Simulation summary

TaFeRu2 (Fm-3m) | r2SCAN meta-GGA | free-carrier plasma frequency 3.94 eV | root-mean-square Fermi velocity 6.18 ×10⁵ m/s | ρλ 20.2 ×10⁻¹⁶ Ω m² | spin polarization P of the electric current -11 %
HfCo₅B₂ (Immm) | r2SCAN meta-GGA | reflectivity at 450 nm 57 % | reflectivity at 550 nm 57 % | reflectivity at 633 nm 58 % | reflectivity at 650 nm 58 %
AlMoO3 (P21/m) | HSE06 hybrid DFT | calculated band gap 3.0 eV
Y2Ir4ZnSn3 (P-4m2) | r2SCAN meta-GGA | free-carrier plasma frequency 3.78 eV | root-mean-square Fermi velocity 4.59 ×10⁵ m/s | ρλ 17.0 ×10⁻¹⁶ Ω m² | minimum unscreened plasma frequency 2.99 eV | Drude plasma energy (maximum over directions) 4.12 eV | electrical resistivity times electron mean free path (ρ·λ) for transport along the best axis 14.5 ×10⁻¹⁶ Ω m²